Simulation summary

freestanding (011)-oriented ZrO2 thin film 8 cation layers thick, cut from the ferroelectric orthorhombic Pca2_1 phase, polar axis: c, adsorbed H2O: 1 per face, cell area: 38 Å²; r²SCAN+rVV10 (remark: not checked against measurements; it may have no barrier to the lower form; sensitive to the arrangement of H; only metastable; the k-mesh can miss a band edge); electron affinity (from the bulk band edge, polarization's positive face): 1.54 eV; electron affinity (from the bulk band edge, polarization's negative face): 3.47 eV
amorphous In-Ga-Zn oxide (In:Ga:Zn = 1:1:2), Zn atom (neighbours O at 1.89, 1.93 and 1.94 Å; nearest metal Zn at 2.92 Å; 1.82 Å from the defect) at an O vacancy (charge +1; the missing O was bonded to 1 In, 1 Ga and 2 Zn; nearest metals Zn at 1.8 Å, In at 2.0 Å, Zn at 2.3 Å, Ga at 2.5 Å and Zn at 3.2 Å); DFT-r2SCAN (remark: a learned potential made the glass; it may ionize in a larger cell; this form is never the stable one in HSE06); net s spin on the atom (in its PAW sphere): 0.032 electrons; net p spin on the atom (in its PAW sphere): 0.030 electrons; net d spin on the atom (in its PAW sphere): 0.009 electrons
GaN, Li_{Ga}-Ge_{Ga} associate, charge -1, Cs symmetry, local vibrational mode: the highest of 8, mostly of atoms other than the defect's Li; PBEsol at r²SCAN's lattice (remark: may lie within the host's longitudinal optical band); harmonic wavenumber: 753 cm-1
rutile-structured TiO2, (100) film strained 50% of the way to the lattice of SnO2, space group Pnn2; r²SCAN+rVV10 (remark: not checked against measurements); strain energy relative to the stress-free cell: 72.9 meV per formula unit; mean in-plane stress (positive if tensile): 9.3 GPa; strain imposed on the film's plane through the basal lattice constant (positive if tensile): 1.78 %; strain imposed on the film's plane through lattice constant c (positive if tensile): 4.24 %
fluorine substituting for oxygen in amorphous gallium zinc oxide with Ga:Zn = 1:5, O site with original O–Zn bond lengths of 1.93, 1.95, 1.95 and 2.02 Å, EF at the CBM, referenced to ½F2 and ½O2; DFT-r2SCAN (remark: a learned potential made the glass; not checked against measurements; one site in one model; the ion has left its site, so it's more like an interstitial near a neutral vacancy); formation energy (charge -1): 0.38 eV
a-SiOC (9 at.% C, H-free, Si42C10O64 supercell), one NH3 molecule, diffusion bottleneck of a single cell, ring with 9 Si, 2 C and 7 O, center 1.71 Å from the nearest atom of the guest-free host, shortest contact d(N–Si) = 1.90 Å; transition-state theory on r²SCAN+rVV10 (remark: not checked against measurements; the glass is a bond-switching model; for the intact gas, which may also react with the glass; uncertain by an order of magnitude or more; a real film may be far more permeable); log10 of the permeability in mol/(m s Pa) (that cell's, dilute gas, 200 °C): -21.9; log10 of the permeability in mol/(m s Pa) (that cell's, dilute gas, 400 °C): -20.2; log10 of the permeability in mol/(m s Pa) (that cell's, dilute gas, 900 °C): -18.5
bare RuAl(110), Mo atom (in Cl4Mo; bonded to 4 Cl, and to 2 Ru and Al of the surface) of reacted MoCl5 (split into Cl4Mo (on Al and Ru) and Cl (on Al and Ru)), coverage 1.00 per nm²; r²SCAN ΔSCF on r²SCAN+rVV10 geometries (remark: its lab check passed, but had no case like this; its calibration, in a metal, may not carry over; other products may be lower; about the mean of a spin-split line; less sure for a transition metal in a compound); core-level Mo 3d5/2 binding energy (from the Fermi level, calibrated to one measured line): 228.44 eV
the product complex of the gas-phase ligand exchange NbI5 + AlH(CH3)2 → NbHI4 + Al(CH3)2I, singlet; r²SCAN-D4//ωB97X-D3(BJ) (remark: not checked against measurements); enthalpy at 298 K relative to the separated reactants: -121.4 kJ/mol
Pd2Al3 (space group P-3m1, no. 164), Al_{i}; RPBE + transition-state theory with r²SCAN vibrations (remark: the same calculation in r2SCAN missed its lab check on diffusion in compounds); log10 of the defect's own diffusion coefficient in cm²/s at 300 °C (along c): -5.7
GaAs, Ba_{Ga}, 1×10²⁰ cm⁻³ defects in the -1 charge state, Ba displaced from the lattice site on relaxation, without phonon–carrier scattering; r²SCAN + T-matrix and Boltzmann transport (remark: this method missed its lab check on dopants that give free carriers; rough, as an atom is too loosely held to be harmonic); lattice thermal conductivity at 300 K (with only the defect's mass change): 32.4 W/(m K)
Al3Sc (space group Pm-3m, no. 221), Sc–vacancy pair on the Al sublattice; DFT-r2SCAN (remark: not checked against measurements); migration volume: 2.8 Å³; Vineyard attempt frequency: 4.0 THz; magnitude of the saddle's imaginary frequency: 4.4 THz
a CuInP2S6-type monolayer of CuInP2S6 in its polar form, the polar form is taken with its dipole pointing up, in an applied vertical field D/ε0, positive upward, atoms held fixed, steps are vacuum above minus below, without the applied field's own drop; DFT-PBEsol (remark: not checked against measurements); electrostatic potential step at -2 V/nm: -617.6 mV; electrostatic potential step at -1 V/nm: -100.8 mV; electrostatic potential step at -0.4 V/nm: 209.3 mV; electrostatic potential step at 0 V/nm: 416.0 mV; electrostatic potential step at 0.4 V/nm: 622.6 mV; electrostatic potential step at 1 V/nm: 932.6 mV
an isolated pair of neutral Fe and Bi atoms, lowest electronic state found, relative to the separate atoms; scalar-relativistic MP2 (remark: not checked against measurements); interaction energy (0.8 Å apart): 488.6 eV; interaction energy (0.9 Å apart): 305.9 eV
As grain-boundary diffusion in fcc Cu along the Σ5 (210)[001] symmetric tilt boundary; DFT-r2SCAN (remark: this method missed its lab check); migration barrier of the pair of substitutional As and a vacancy on Cu sites (along [001]): 0.56 eV; migration barrier of the As interstitial or interstitialcy (along [001]): 0.65 eV; migration barrier of the As interstitial or interstitialcy (along [1-20]): 1.00 eV
bare Ru(0001) slab, reaction MoO2Br2 → MoO2Br* + Br*, 1.01 nm² supercell; r²SCAN+rVV10 (remark: not checked against measurements); reaction energy (from the separated reactants to the adsorbed products): -4.33 eV
B2 TiRh (space group Pm-3m, no. 221); r²SCAN + spin-orbit coupling (remark: not checked against measurements; the phonons aren't converged; the lattice has imaginary phonons at 295 K in one or more functionals); product ρλ of resistivity and mean free path (constant mean free path): 5.50 ×10⁻¹⁶ Ω m²
a-In–Ga–Zn–O with cation ratio In:Ga:Zn = 2:1:2, In atom (neighbours O at 2.14, 2.21, 2.24, 2.26 and 2.26 Å; nearest metal Zn at 2.95 Å; 4.81 Å from the defect) at an O vacancy holding one H (charge 0; as H on metal; the missing O was bonded to 3 In and 1 Ga; nearest metals Ga at 1.8 Å, In at 2.4 Å, In at 2.5 Å, In at 2.6 Å and Ga at 3.4 Å); HSE06 on r²SCAN geometries (remark: a learned potential made the glass; it may ionize in a larger cell; this form is never the stable one in HSE06); net s spin on the atom (in its PAW sphere): 0.001 electrons; net p spin on the atom (in its PAW sphere): 0.000 electrons; net d spin on the atom (in its PAW sphere): 0.000 electrons
H2 on Mo(110) with 10.7 preadsorbed F atoms per nm², surface cell area 1.12 nm²; rev-vdW-DF2 (remark: an adsorbed state may be short-lived; the layer has a lower arrangement that the search missed); net Bader charge on the adsorbate: -0.05 e; work function change on adsorption: 0.05 eV; highest harmonic wavenumber of the adsorbate: 2972 cm-1
otherwise clean Si(001)-2×1, reaction GeH3* → GeH2* + H* (decomposition of an adsorbed fragment; the group's H moves to a surface Si atom that is three or more bonds from its site, and its Ge atom bonds to a surface Si atom that is two bonds from its site) at the two atoms of one dimer (Si-GeH3 and Ge-H), 2.36 nm² cell; HSE06-D3(BJ)//r²SCAN+rVV10 (remark: r2SCAN+rVV10 missed its lab check on barriers; a bare dimer is flat rather than buckled in some state; a lower path may exist; a spin crossing wasn't calculated; a structure isn't fully relaxed; other bonds change too; the saddle covers only part of the step); activation barrier: 0.89 eV
180° ferroelectric domain wall on (100) in tetragonal PbTi0.667Zr0.333O3, a random 180-site arrangement, no configurational averaging; r²SCAN+rVV10 (remark: not checked against measurements; the walls aren't all flat; the path didn't fully converge); mean barrier for the wall to move one step, held flat: 50 mJ/m²
anatase polymorph of TiO2 with 1 O-site vacancy and substitution of 2 Ti by Bi per 16 formula units, space group P-1, lowest-energy configuration sampled, fully relaxed at zero pressure, a ≤ b in the parent anatase frame, single domain, strain held fixed, 0 K; r²SCAN+rVV10 with PBEsol's Born charges and ε∞ (remark: this method missed its lab check; the anatase cell is partly reconstructed); lowest principal static permittivity: 27.6; middle principal static permittivity: 36.4; highest principal static permittivity: 49.6
NbF4(CO) + F⁻ channel of DEA to gaseous NbF5(CO); ωB97M-V//ωB97X-D3(BJ) (remark: not checked against measurements); thermochemical threshold energy at 0 K: 1.85 eV
unpassivated silicon (100) in the p(2×2) tilted-dimer structure, Cl atom (bonded to Si of the surface; one of 2 alike) of reacted HfCl4 (split into Cl2Hf (on Si) and 2 × Cl (on Si)), adsorbate coverage of 0.85 per nm²; r²SCAN ΔSCF on r²SCAN+rVV10 geometries (remark: not checked against measurements; other products may be lower); core-level Cl 2p3/2 binding-energy shift (relative to Cl bonded to Hf in gaseous HfCl4): -2.21 eV; initial-state part of the Cl 2p3/2 shift (relative to Cl bonded to Hf in gaseous HfCl4): -0.37 eV; final-state (screening) part of the Cl 2p3/2 shift (relative to Cl bonded to Hf in gaseous HfCl4): -1.84 eV
amorphous Al2O3 with 7.2 OH/nm², reaction C2H2N3* + H* → triazole at a full inhibitor layer of 1,2,4-triazole (bound by triazole + OH* → C2H2N3* + H2O; 2.7 per nm²), 1.11 nm² supercell; transition-state theory on optB88-vdW//r²SCAN+rVV10 (remark: r2SCAN+rVV10 missed its lab check on layers' densities and losses; one patch of a glass that a learned potential made; the slab has a lower form; with estimated vibrations); log10 of the net rate per site in s⁻¹, ignoring competing reactions (150 °C): -14.5; log10 of the net rate per site in s⁻¹, ignoring competing reactions (250 °C): -8.4; log10 of the net rate per site in s⁻¹, ignoring competing reactions (350 °C): -4.5; log10 of the net rate per site in s⁻¹, ignoring competing reactions (450 °C): -1.8
solid Ga(C8H19Sb)(tBu)3 (C8H19Sb has SMILES C[CH2][Sb]([CH2]C)[C](C)(C)C), molecular crystal, space group P21/c, 4 formula units per primitive cell; r²SCAN+rVV10//rev-vdW-DF2 (remark: the same calculation in rev-vdW-DF2 missed its lab check on differences between like compounds); static sublimation energy (no vibrations): 129.3 kJ/mol; sublimation enthalpy at 298 K (estimated as the static energy minus 2RT): 124.4 kJ/mol
the aqueous cleavage of the Si-O bond of Si(CH3)(OH)2-OSiH3 (a cluster model of a low-k organosilicate) by NH2OH (by its O), 3 further explicit waters, etchant at 1 mol/L, associative path; ωB97M-V/C-PCM//B3LYP-D4 (remark: this method missed its lab check; the change with temperature is unreliable); log10 of the Eyring rate per bond in s⁻¹ (80 °C, 1 mol/L of etchant): -3.7
aminated m-HfO2(001) (initially 3.8 μ-NH2 nm⁻² and 3.8 μ-OH nm⁻²) at an adsorbed HCl coverage of 5.7 nm⁻², reaction HCl(g) → HCl(surface, split or whole), 1.05 nm² surface cell; HSE06//r²SCAN+rVV10 (remark: not checked against measurements; a rebuilt layer, which a real surface needn't reach; the starting surface has a lower form); mean reaction energy (from zero up to this coverage): -1.19 eV; mean reaction energy (from 3.8 per nm² up to this coverage): -0.52 eV
the aqueous cleavage of the B-O bond of B(OH)2-OSi(OH)3 (a cluster model of borosilicate glass) by H2F3⁻, 3 further explicit waters, etchant at 1 mol/L, associative path; r²SCAN-D4/SMD//B3LYP-D4 (remark: this method missed its lab check); Gibbs energy barrier at 25 °C (largest rise from the reactants or any minimum reached first): 29.7 kJ/mol; log10 of the Eyring rate per bond in s⁻¹ (25 °C, 1 mol/L of etchant): 7.6
the gas-phase reaction SI2 → SI + I; PBE0-D3(BJ) (remark: not checked against measurements; spin-orbit coupling is treated only roughly); bond dissociation enthalpy at 298 K: 153.6 kJ/mol; reaction entropy at 298 K and 1 bar: 114 J/(mol K)
α-cristobalite SiO2(101) with 2.4 OSiMe3 and 2.4 OH per nm², etch step (*O)Si(CH3)3 + HF(g) + HF(g) → *OH + HF(g) + SiF(CH3)3(g) (HF breaking the last Si-O back bond, with a second HF as the proton's relay), 1.63 nm² cell; transition-state theory on RPBE//r²SCAN+rVV10 (remark: r2SCAN+rVV10 missed its lab check on barriers; a higher saddle may lie on the way); log10 of the rate constant of crossing the barrier in s⁻¹ (from the adsorbed state, 25 °C): -11.6; log10 of the rate constant of crossing the barrier in s⁻¹ (from the adsorbed state, 250 °C): -1.4
a-In–Ga–Zn–O with cation ratio In:Ga:Zn = 4:1:1, Zn atom (bonded to 4 O at 1.89 to 2.09 Å), undefected host, quenched structure no. 4; LAK on r²SCAN geometries (remark: such values missed their lab check; a learned potential made the glass; the sign means little, as η is near 1); quadrupole coupling C_Q of ⁶⁷Zn: -22.8 MHz
dissociative (e,2e) reaction of gas-phase CBrI leading to neutral CBr and the I⁺ ion; PBE0-D3(BJ)//ωB97X-D3(BJ); thermochemical threshold energy at 0 K: 12.45 eV